Computed values

Formula, System, Functional, Remark, Result
α-cristobalite SiO2(101) with 4.9 single silanols per nm², "O atom (in a molecule with no bond to the surface; bonded to H and C; donating an H bond to O) of intact adsorbed HCOOH, coverage 0.61 per nm²", r²SCAN on r²SCAN+rVV10 geometries, -, "ground-state Bader charge of O -1.22 e; Q_Bader of O (final state, incl. core-hole charge) -0.71 e; gain in QTAIM electron population of the adsorbate due to the core hole (exaggerates the charge transfer) 0.11"
CH2CHCH adsorbed on Si-terminated tetragonal MoSi2(112), -, rev-vdW-DF2, this method missed its lab check, formation energy ΔE_f with respect to gaseous CH4 and H2 2.32 eV